Computed values

intermetallic Au$_2$Ag$_2$Ga (P4/mbm), -3% [110] uniaxial strain, lateral dimensions fixed by DFT-r2SCAN => average nearest-neighbor distance 2.618 Å, shortest Au nearest-neighbour distance 2.512 Å, longest center-to-vertex distance in the Au coordination polyhedron 2.877 Å
C$_4$H$_7$I$_2$NTe$_2$ (Cc), +3.6% [001] uniaxial strain, lateral dimensions fixed by DFT-HSE06 => calculated band gap E$_g$ 2.78 eV
LaCO (C2/m) by DFT-PBEsol (remark: doubtful) => hole effective mass m$_h$* harmonically averaged over directions 2.113 m_e
C$_2$H$_6$N$_{10}$O$_2$ (P$\bar{1}$), biaxial ε$_∥$ = +2%, (001) plane by r²SCAN+D3(BJ) => calculated band gap E$_g$ 3.60 eV
intermetallic Ru$_7$RhNi$_2$ (P3m1) by DFT-r2SCAN => V/N 13.0 A^3/atom
skutterudite LaOs$_4$As$_{12}$ by DFT-r2SCAN => density of electronic states g(E) within roughly 0.4 eV on either side of the Fermi level 0.582 states/eV per atom
LuScSe$_2$ (lutetium scandium selenide) (P$\bar{3}$m1) by DFT-PBEsol => lattice parameter a 3.798 Å, c-axis lattice parameter 26.37 Å, density 7.618 g/cm³, average nearest-neighbor distance 2.709 Å
intermetallic Hf$_2$Fe$_3$Ni$_4$ (C2/m) by DFT-r2SCAN => magnetic moment 0.79 Bohr magnetons per atom
ZrNb3Mo3Al (R3) by DFT-r2SCAN => V/N 17.2 A^3/atom
LiSmAg$_2$P$_2$ (lithium samarium silver phosphide) (P$\bar{3}$m1) by PET-OMat-S (machine-learned potential) => formation energy from the elements -0.69 eV/atom
AgLiIn2Te4 (Fmm2) by DFT-PBEsol => ΔE relative to the I$\bar{4}$ configuration 8.045 meV/atom
rhombohedral double perovskite Ba$_2$BiSbO$_6$, biaxial ε$_∥$ = -1%, (0001) plane by GW (G₀W₀@HSE06) => calculated band gap E$_g$ 3.37 eV